First-principles data

Crystal; Case; Functional; Remark; Result
amorphous Ga-Zn oxide (Ga:Zn = 5:1); "O atom (bonded to 3 Ga; 3.44 Å from the defect) at interstitial H (charge -1; as a hydroxyl; nearest metals Ga at 2.4 Å, Zn at 2.5 Å, Zn at 2.5 Å, Ga at 2.6 Å and Ga at 2.7 Å)"; r2SCAN; "such values missed their lab check; a learned potential made the glass; metals trap two of the electrons; includes a lasting rearrangement of the glass"; "quadrupole coupling C_Q of ¹⁷O 5.06 MHz; field-gradient asymmetry η 0.53"
amorphous In-Zn mixed oxide with a molar In-to-Zn ratio of 2:1; "O atom (bonded to 3 In and 1 Zn; 3.77 Å from the defect) at an O vacancy (charge 0; the missing O was bonded to 3 In and 1 Zn; nearest metals In at 2.0 Å, In at 2.1 Å, In at 2.5 Å, Zn at 2.8 Å and In at 3.0 Å)"; r2SCAN; "such values missed their lab check; a learned potential made the glass; it may ionize in a larger cell"; "quadrupole coupling C_Q of ¹⁷O 2.10 MHz; field-gradient asymmetry η 0.78"
amorphous multicomponent oxide with In, Ga and Zn cations in a mole ratio of 2:1:3; O atom (bonded to 2 In and 1 Zn at 1.98 to 2.12 Å), defect-free, melt-quenched sample 3; r2SCAN with semicore states; "such values missed their lab check; a learned potential made the glass"; quadrupole coupling C_Q of ¹⁷O 4.91 MHz
non-crystalline InGaZnO4; "O atom (bonded to 1 In, 1 Ga and 1 Zn; 3.06 Å from the defect) (the lower in coupling of 2 such) at an O vacancy holding one H (charge -1; as H on metal; the missing O was bonded to 2 In and 2 Zn; nearest metals Zn at 1.8 Å, Zn at 2.0 Å, In at 2.1 Å, In at 2.6 Å and Zn at 3.8 Å)"; HSE06 on r2SCAN geometries; "such values missed their lab check; a learned potential made the glass; it may ionize in a larger cell; metals trap two of the electrons, and in HSE06 such forms are almost never as stable as charge +1"; quadrupole coupling C_Q of ¹⁷O 4.96 MHz
amorphous multicomponent oxide with In, Ga and Zn cations in a mole ratio of 1:3:2; "O atom (bonded to 1 In and 2 Ga; 2.76 Å from the defect) at an O vacancy (charge 0; the missing O was bonded to 3 Ga; nearest metals Ga at 1.6 Å, Ga at 2.5 Å, Zn at 2.6 Å, Ga at 2.6 Å and Ga at 3.3 Å)"; r2SCAN; "such values missed their lab check; a learned potential made the glass"; "quadrupole coupling C_Q of ¹⁷O 4.57 MHz; field-gradient asymmetry η 0.65"
amorphous In-Ga oxide (In:Ga = 1:5); "O atom (bonded to 1 In and 2 Ga; 1.70 Å from the defect) at interstitial H (charge +1; as a hydroxyl; nearest metals Ga at 2.4 Å, In at 2.6 Å, Ga at 2.7 Å, Ga at 2.9 Å and Ga at 3.0 Å)"; r2SCAN; "such values missed their lab check; a learned potential made the glass"; "quadrupole coupling C_Q of ¹⁷O -3.59 MHz; field-gradient asymmetry η 0.53"
amorphous In-Zn oxide (In:Zn = 1:5); "O atom (bonded to 1 In and 3 Zn; 2.69 Å from the defect) at interstitial H (charge -1; as H on metal; nearest metals Zn at 1.6 Å, In at 1.9 Å, Zn at 2.2 Å, Zn at 3.1 Å and In at 3.2 Å)"; r2SCAN; "such values missed their lab check; a learned potential made the glass; usually not the lowest form at this charge; includes a lasting rearrangement of the glass"; "quadrupole coupling C_Q of ¹⁷O -2.27 MHz; field-gradient asymmetry η 0.39"
amorphous In-Ga mixed oxide with a molar In-to-Ga ratio of 2:1; "O atom (bonded to 4 In; 3.82 Å from the defect) at interstitial H (charge +1; as a hydroxyl; nearest metals In at 2.5 Å, In at 2.5 Å, In at 2.6 Å, In at 2.9 Å and Ga at 3.0 Å)"; LAK on r2SCAN geometries; "such values missed their lab check; a learned potential made the glass"; quadrupole coupling C_Q of ¹⁷O 4.39 MHz
amorphous In-Zn mixed oxide with a molar In-to-Zn ratio of 1:3; "O atom (bonded to 3 In and 1 Zn; 3.01 Å from the defect) at an O vacancy (charge 0; the missing O was bonded to 2 In and 1 Zn; nearest metals In at 2.0 Å, In at 2.1 Å, Zn at 2.6 Å, Zn at 2.8 Å and Zn at 3.4 Å)"; HSE06 on r2SCAN geometries; "such values missed their lab check; a learned potential made the glass; it may ionize in a larger cell"; quadrupole coupling C_Q of ¹⁷O -1.70 MHz
amorphous multicomponent oxide with In, Ga and Zn cations in a mole ratio of 1:4:1; "O atom (bonded to 3 Ga; 3.02 Å from the defect) at interstitial H (charge +1; as a hydroxyl; nearest metals Ga at 2.4 Å, Ga at 2.4 Å, Ga at 2.8 Å, Zn at 2.9 Å and Ga at 3.0 Å)"; r2SCAN; "such values missed their lab check; a learned potential made the glass; the sign means little, as η is near 1"; "quadrupole coupling C_Q of ¹⁷O 3.21 MHz; field-gradient asymmetry η 0.99"
amorphous In-Zn oxide (In:Zn = 5:1); "O atom (of a hydroxyl; neighbours In at 2.18 Å (which has 4 O), In at 2.32 Å (6 O), In at 2.32 Å (6 O); H at 0.979 Å; 0.98 Å from the defect) at interstitial H (charge -1; as a hydroxyl; nearest metals In at 2.4 Å, In at 2.7 Å, In at 2.8 Å, In at 2.8 Å and Zn at 3.2 Å)"; HSE06 on r2SCAN geometries; "such values missed their lab check; a learned potential made the glass; it may ionize in a larger cell; metals trap two of the electrons, and in HSE06 such forms are almost never as stable as charge +1; includes a lasting rearrangement of the glass"; "quadrupole coupling C_Q of ¹⁷O -5.64 MHz; field-gradient asymmetry η 0.31"
amorphous In-Ga mixed oxide with a molar In-to-Ga ratio of 1:2; "O atom (bonded to 3 Ga; 2.69 Å from the defect) at an O vacancy (charge +2; the missing O was bonded to 2 In and 1 Ga; nearest metals In at 2.1 Å, Ga at 2.2 Å, In at 2.5 Å, In at 2.9 Å and In at 3.1 Å)"; LAK on r2SCAN geometries; "such values missed their lab check; a learned potential made the glass; includes a lasting rearrangement of the glass"; quadrupole coupling C_Q of ¹⁷O 5.02 MHz
amorphous Ga-Zn mixed oxide with a molar Ga-to-Zn ratio of 1:1; "O atom (bonded to 1 Ga and 2 Zn; 3.16 Å from the defect) at an O vacancy holding one H (charge +1; as H on metal; the missing O was bonded to 1 Ga and 3 Zn; nearest metals Zn at 2.0 Å, Zn at 2.0 Å, Ga at 2.1 Å, Zn at 2.1 Å and Ga at 3.2 Å)"; HSE06 on r2SCAN geometries; "such values missed their lab check; a learned potential made the glass; the sign means little, as η is near 1"; quadrupole coupling C_Q of ¹⁷O 4.86 MHz
amorphous In-Zn oxide (In:Zn = 1:2); O atom (bonded to 2 In and 2 Zn at 1.96 to 2.34 Å), defect-free, quenched sample 7; r2SCAN with semicore states; "such values missed their lab check; a learned potential made the glass"; quadrupole coupling C_Q of ¹⁷O -1.22 MHz
amorphous Ga-Zn mixed oxide with a molar Ga-to-Zn ratio of 2:1; "O atom (bonded to 2 Ga and 1 Zn; 3.12 Å from the defect) at an O vacancy (charge 0; the missing O was bonded to 2 Ga and 1 Zn; nearest metals Ga at 1.4 Å, Ga at 1.7 Å, Zn at 2.1 Å, Ga at 3.5 Å and Ga at 3.8 Å)"; r2SCAN; "such values missed their lab check; a learned potential made the glass"; "quadrupole coupling C_Q of ¹⁷O 5.58 MHz; field-gradient asymmetry η 0.31"
amorphous multicomponent oxide with In, Ga and Zn cations in a mole ratio of 1:2:1; "O atom (bonded to 1 In, 1 Ga and 2 Zn; 3.82 Å from the defect) at interstitial H (charge +1; as a hydroxyl; nearest metals Zn at 2.2 Å, Zn at 2.6 Å, Ga at 2.7 Å, Ga at 2.8 Å and In at 2.9 Å)"; HSE06 on r2SCAN geometries; "such values missed their lab check; a learned potential made the glass"; quadrupole coupling C_Q of ¹⁷O 1.37 MHz